Calculated properties

YAgAl (space group P-6m2) by DFT-PBEsol -> formation energy -0.4 eV atom⁻¹
Hf6In2N (space group P-3m1) by DFT-r2SCAN -> formation energy -0.6 eV atom⁻¹
HfTi3Cr2Ir2 (space group I4mm) by DFT-PBEsol -> formation energy -0.5 eV atom⁻¹
Cd4SnS3Te2 (space group R3m) by r2SCAN+SOC (remark: doubtful: it includes the strain energy of another functional's geometry) -> formation energy -0.5 eV atom⁻¹
Zn5In2TeSe7 (space group Cm) by PET-OMAD-S+D3(BJ) (machine-learned potential) -> formation energy -0.5 eV atom⁻¹
Ca3Ga2O6 (space group I4/mmm) by TM (remark: doubtful: it includes the strain energy of another functional's geometry) -> formation energy -2.5 eV atom⁻¹
TiNiSi2 (space group P4/nmm) by DFT-r2SCAN -> formation energy -0.6 eV atom⁻¹
VPd11 (space group Cmmm) by r2SCAN+SOC (remark: doubtful: it includes the strain energy of another functional's geometry) -> formation energy -0.1 eV atom⁻¹
Sr3InAlSi2 (space group Imm2) by OFR2 (remark: doubtful: it includes the strain energy of another functional's geometry) -> formation energy -0.5 eV atom⁻¹
Sr3SeTeS (space group C2/m) by MS1 (remark: doubtful: it includes the strain energy of another functional's geometry) -> formation energy -2.1 eV atom⁻¹
Mg2Rh6C (space group Fm-3m) by vdW-DF2 (remark: doubtful: it includes the strain energy of another functional's geometry) -> formation energy -0.2 eV atom⁻¹
Bi2InSbTe6 (space group Imm2) by MACE-MPA-0 (machine-learned potential) -> formation energy -0.1 eV atom⁻¹
CaSn2O3 (space group Pnma), freestanding sheet, 1-layer-thick film by MS0 (remark: doubtful: it includes the strain energy of another functional's geometry) -> formation energy -1.9 eV atom⁻¹
BaSrFe2Rh2P4 (space group C222) by DFT-r2SCAN -> formation energy -0.9 eV atom⁻¹
HfTaS2Se2 (space group Cm) by optB88-vdW -> formation energy -1.3 eV atom⁻¹
TaNbS4 (space group C2/m) by r2SCAN+D3(BJ) -> formation energy -1.3 eV atom⁻¹
Hf4VN4 (space group I4/m) by DFT-PBEsol -> formation energy -1.6 eV atom⁻¹
Sc2NO (space group C2/c) by r2SCAN+rVV10 -> formation energy -2.9 eV atom⁻¹
hafnium disulfide (space group Fd-3m) by SG4 -> formation energy -1.5 eV atom⁻¹
ZrSn3Se8 (space group P2/m) by OFR2 (remark: doubtful: it includes the strain energy of another functional's geometry) -> formation energy -0.6 eV atom⁻¹
La6PtZn5 (space group Cmmm) by DFT-PBEsol -> formation energy -0.4 eV atom⁻¹
Fe4Ni5 (space group Immm) by DFT-r2SCAN -> formation energy 0.0 eV atom⁻¹
VIrCuGa (space group F-43m) by DFT-r2SCAN -> formation energy -0.3 eV atom⁻¹
ThRh2B2C (space group I4/mmm) by DFT-HSE06 (remark: doubtful: it includes the strain energy of another functional's geometry) -> formation energy -0.8 eV atom⁻¹